Simulation summary

| Formula | Space group | Case | Functional | Remark | Result |
|---|---|---|---|---|---|
| CdZn2SSe2 | P3m1 | (11-20) surface, 8.1 Å film | DFT-PBEsol | - | mean nearest-neighbour (NN) spacing 2.369 Å; geometric slab thickness excluding atomic radii 6.543 Å; minimum atomic pair distance r_min 2.252 Å |
| HfVO4 (hafnium vanadium oxide) | P2_1 | - | r2SCAN+D3(BJ)-ATM | - | largest local magnetic moment (spin contribution) 0.830 Bohr magnetons |
| intermetallic PtPb | - | thin (10-10)-oriented layer, approx. thickness 11 Å, Sn instead of the outermost Pb | DFT-PBE | doubtful: the k-mesh, or the interpolation on it, may be too coarse | density of states N(E) averaged over approximately E_F ± 0.2 eV 0.552 states/eV per atom |
| PdSeS | P21/c | (001) surface, 8.5 Å film | DFT-PBEsol | - | work function 4.86 eV |
| CoNiGeSi | P2_1 | - | DFT-PBEsol | - | density of states N(E) averaged over approximately E_F ± 0.2 eV 0.470 states/eV per atom |
| intermetallic CoFe | - | thin (110)-oriented layer, approx. thickness 10 Å, Pd instead of the outermost Fe | DFT-PBEsol | - | net magnetic moment μ 1.74 Bohr magnetons per atom |
| InGaAlAs3 (indium gallium aluminum arsenide) | - | thin (11-20)-oriented layer, about 8 Å thick, orientation given in the ordered crystal's axes, with antimony in place of the outermost arsenic | PBE+D3 | - | electron affinity 3.95 eV |
| Nb5Se2S2 | C2/m | - | DFT-PBEsol | - | E_f -0.90 eV atom⁻¹ |